Simulation summary

Task: estimate the ωB97M-V//r²SCAN+rVV10 result for the reaction O-H* + HfCl4 → O-HfCl3* + HCl at a full inhibitor layer of phenylphosphonic acid (bound by PhPO3H2 + OH* → PC6H6O3* + H2O; 3.4 per nm²), less one molecule per cell, on non-crystalline SiO$_2$ with 4.1 surface OH groups per square nanometer (1.45 nm² cell) (remark: not checked against measurements; one patch of a glass that a learned potential made; the slab has a lower form).
Answer: energy of the transition state with respect to the separated reactants -0.59 eV, E$_{TS}$ − E$_{IS}$, with the adsorbed state as initial state (IS) 1.41 eV, shift of the transition-state energy by the inhibitor, inhibited less uninhibited surface, each at its best site 0.13 eV, energy of the adsorbed products relative to the separated reactants -0.65 eV and overall reaction energy, separated reactants to separated products -0.83 eV

Q: What does r²SCAN+rVV10 give for the reaction Ru(EtCp)2 → Ru(EtCp)* + EtCp* (Ru(EtCp)2 = bis(ethylcyclopentadienyl)ruthenium) on bare amorphous HfO$_2$ surface (1.19 nm² cell) (remark: this method missed its lab check on barriers; a lower path may exist; crowded by its periodic images; one patch of a glass that a learned potential made)?
A: The E$_{TS}$ − E$_{IS}$, with the adsorbed state as initial state (IS) is 2.43 eV.

Task: estimate the transition-state theory on optB88-vdW//r²SCAN+rVV10 result for the reaction Ru(acac)3 → C15H20O6Ru* + H* (by C-H scission; Ru(acac)3 = tris(acetylacetonato)ruthenium) at a full inhibitor layer of bis(dimethylamino)dimethylsilane (bound by SiMe2(NMe2)2 → SiC6H17N2* + ½ H2; 1.9 per nm²) on bare Ru(0001) (1.57 nm² cell, gas at 10 Pa) (remark: not checked against measurements; with estimated vibrations).
Answer: Arrhenius activation energy of the reaction from the adsorbed state at 250 °C 0.66 eV, log10 of the first-order rate constant for reaction of the adsorbed species, in s⁻¹, at 250 °C 2.7, log10 k$_r$ (reverse reaction, k$_r$ in s⁻¹) at 250 °C 6.7 and log10 of the reactive sticking coefficient at 250 °C -4.3

Q: What does r²SCAN+rVV10 give for the reaction [C6H5N]H* + Hf(NMe2)4 → [C6H5N]Hf(NMe2)3* + HNMe2 (Hf(NMe2)4 = tetrakis(dimethylamido)hafnium) at a full inhibitor layer of aniline (bound by aniline → C6H6N* + ½ H2; 2.7 per nm²), less one molecule per cell, on bare W(110) surface (1.48 nm² cell) (remark: not checked against measurements)?
A: The energy of the transition state with respect to the separated reactants is -0.47 eV, the E$_{TS}$ − E$_{IS}$, with the adsorbed state as initial state (IS) is 0.61 eV, the energy of the adsorbed products relative to the separated reactants is -1.17 eV and the overall reaction energy, separated reactants to separated products is -1.25 eV.

Task: estimate the transition-state theory on rev-vdW-DF2//r²SCAN+rVV10 result for the reaction RuCp2 → Ru(C5H5)* + C5H5* (opening one of the surface's Si-Si bonds; RuCp2 = bis(cyclopentadienyl)ruthenium) on Si(110), with one H on each top Si atom (1.25 nm² cell, gas at 10 Pa) (remark: this method missed its lab check on sticking probabilities; from a constrained structure, not a true saddle; the product isn't quite the equation's; with estimated vibrations).
Answer: log10 of the site-normalized net reaction rate in s⁻¹ at 150 °C, with competing channels neglected -32.2, log10 of the site-normalized net reaction rate in s⁻¹ at 250 °C, with competing channels neglected -25.9, log10 of the site-normalized net reaction rate in s⁻¹ at 350 °C, with competing channels neglected -21.5 and log10 of the site-normalized net reaction rate in s⁻¹ at 450 °C, with competing channels neglected -18.4

Q: What does optB88-vdW//r²SCAN+rVV10 give for the reaction Ru(tmm)(CO)3 → Ru(tmm)(CO)2* + CO* (Ru(tmm)(CO)3 = tricarbonyl(trimethylenemethane)ruthenium) at a full inhibitor layer of butylphosphonic acid (bound by BuPO3H2 → PC4H10O3* + ½ H2; 4.8 per nm²), less one molecule per cell, on bare Pt(111) (1.67 nm² cell) (remark: not checked against measurements; the reference layer relaxed to a lower form)?
A: The energy of the adsorbed products relative to the separated reactants is -0.68 eV.

Task: estimate the rev-vdW-DF2//r²SCAN+rVV10 result for the reaction Si(nPr)(OMe)3 → C6H15O3Si* + H* (by C-H scission; Si(nPr)(OMe)3 = trimethoxy(propyl)silane) on bare Co(0001) surface (1.47 nm² cell) (remark: not checked against measurements).
Answer: ΔE$_{rxn}$ (separated reactants → adsorbed products, surface annealed) -1.09 eV

Q: What does transition-state theory on optB88-vdW//r²SCAN+rVV10 give for the reaction C2H5O* → C2H4 + OH* at a full inhibitor layer of ethanol (bound by EtOH + OH* → C2H5O* + H2O; 5.7 per nm²) on model of the native oxide film on cobalt, wurtzite CoO(0001) with bridging OH at a surface density of 5.7 nm⁻² (1.40 nm² cell) (remark: r2SCAN+rVV10 missed its lab check on layers' densities and losses; the initial surface has a lower form; the reference surface relaxed to a lower form; this method nearly closes the oxide's gap; with estimated vibrations)?
A: The log10 of the forward rate constant in s⁻¹ at 250 °C is -5.1.

Q: What does optB88-vdW//r²SCAN+rVV10 give for the reaction [C6H6N]* + MoO2Cl2 → Cl* + [C6H6N]MoO2Cl at a full inhibitor layer of aniline (bound by aniline + OH* → C6H6N* + H2O; 3.3 per nm²) on hydroxylated hexagonal La2O3(0001), with 10.0 OH per nm² (1.20 nm² cell) (remark: not checked against measurements; from a constrained structure, not a true saddle; the constraint may raise the top; the slab has a lower form; the surface has many forms, and lower ones may exist)?
A: The energy of the transition state with respect to the separated reactants is -0.36 eV and the E$_{TS}$ − E$_{IS}$, with the adsorbed state as initial state (IS) is 0.53 eV.

Task: estimate the transition-state theory on optB88-vdW//r²SCAN+rVV10 (no better than guessing on published processes) result for the initial uptake of tricarbonyl(2,3-dimethylbutadiene)ruthenium with no inhibitor on bare WC(0001), ending in W versus methylated amorphous SiO2 (a model of SiOCH), with 2.8 Si-CH3 and 1.4 OH per nm² (precursor at 10 Pa) (remark: r2SCAN+rVV10 missed its lab check on sticking probabilities; first steps on ideal surfaces, not a film's selectivity; one patch of a glass that a learned potential made; the limits are for a further step that takes 1 s or no time; the slab may have a lower form; this approach missed its lab check on selectivity; uptake on SiOCH may be too low; uptake on WC(0001) may be too high).
Answer: lower-bound estimate of the decadic logarithm of the uptake-rate ratio of WC(0001) to SiOCH at 250 °C 9.7, lower-bound estimate of the decadic logarithm of the uptake-rate ratio of WC(0001) to SiOCH at 350 °C 9.2, upper limit of lg(R_WC(0001)/R_SiOCH) at T = 250 °C 11.5 and upper limit of lg(R_WC(0001)/R_SiOCH) at T = 350 °C 11.7

Q: What does HSE06-D3(BJ)//r²SCAN+rVV10 give for the reaction N-H* + Ni(dmap)2 → N-Ni(dmap)* + Hdmap (Ni(dmap)2 = bis(1-dimethylamino-2-propoxo)nickel) on a-Si$_3$N$_4$ slab terminated by NH$_2$ (4.3 nm⁻²) and NH (4.3 nm⁻²) (2.33 nm² cell) (remark: not checked against measurements; a structure isn't fully relaxed; its edge-sharing tetrahedra may be unusually reactive; one patch of a glass that a learned potential made; the slab has a lower form)?
A: The energy of the adsorbed products relative to the separated reactants is -0.29 eV and the reaction energy for desorption of the gaseous product is 0.91 eV.

Task: estimate the HSE06-D3(BJ)//r²SCAN+rVV10 result for the reaction Ge-H* + SiHCl3 → Ge-SiHCl2* + HCl on dimerized Ge(100)-(2×1) surface saturated with one H atom per dimer atom (1.28 nm² cell) (remark: not checked against measurements).
Answer: energy of the adsorbed products relative to the separated reactants -0.05 eV, overall reaction energy, separated reactants to separated products 0.19 eV and reaction energy for desorption of the gaseous product 0.24 eV

Task: estimate the transition-state theory on rev-vdW-DF2//r²SCAN+rVV10 result for the reaction Ru(PhEt)(Et-chd) → C16H21Ru* + H* (by C-H scission; Ru(PhEt)(Et-chd) = (1-ethyl-1,4-cyclohexadiene)(ethylbenzene)ruthenium) on amorphous WO$_3$ with 4.1 OH/nm² (model of the native oxide on W) (1.46 nm² cell, gas at 10 Pa) (remark: this method missed its lab check on sticking probabilities; a lower path may exist; an electron probably moves on adsorption; crowded by its periodic images; one patch of a glass that a learned potential made; the adsorbed molecule is an ion; the path runs on past a lower product; the path was followed in a higher electronic state; the product can fall back, so it assumes a further step that takes 1 s; with estimated vibrations).
Answer: log10 of the site-normalized net reaction rate in s⁻¹ at 150 °C, with competing channels neglected -17.6, log10 of the site-normalized net reaction rate in s⁻¹ at 250 °C, with competing channels neglected -17.1, log10 of the site-normalized net reaction rate in s⁻¹ at 350 °C, with competing channels neglected -16.7 and log10 of the site-normalized net reaction rate in s⁻¹ at 450 °C, with competing channels neglected -16.4

Task: estimate the optB88-vdW//r²SCAN+rVV10 result for MoCl5 adsorbed on a full inhibitor layer of (dimethylamino)trimethylsilane (bound by SiMe3(NMe2) → SiC5H14N* + H*; 2.7 per nm²), less one molecule per cell, on CoSi$_2$(111) (bare, Si-Co-Si termination) (1.10 nm² cell) (remark: not checked against measurements; the adsorbed precursor is ionized, so this holds only at about one per cell).
Answer: E$_{ads}$ of the molecule (negative = bound) -1.56 eV

Q: What does rev-vdW-DF2//r²SCAN+rVV10 give for the reaction Ru(EtCp)2 → C14H17Ru* + H* (by C-H scission, and then H2O leaves to the gas; Ru(EtCp)2 = bis(ethylcyclopentadienyl)ruthenium) at a full inhibitor layer of 3-hexyne (bound by hexyne + H* → C6H11*; 2.7 per nm²), less one molecule per cell, on amorphous MoO3 with 4.1 OH per nm² (a model of molybdenum's native oxide) (1.46 nm² cell) (remark: not checked against measurements; one patch of a glass that a learned potential made)?
A: The energy of the adsorbed products relative to the separated reactants is -0.17 eV and the overall reaction energy, separated reactants to separated products is 0.59 eV.

Task: estimate the r²SCAN+rVV10 result for (cyclopentadienyl)indium adsorbed on a full inhibitor layer of butanethiol (bound by BuSH → C4H9S* + ½ H2; 5.6 per nm²), less one molecule per cell, on bare TiN(100) (1.78 nm² cell) (remark: not checked against measurements; its electronic state is in doubt; the reference layer relaxed to a lower form).
Answer: E$_{ads}$ of the molecule (negative = bound) -0.38 eV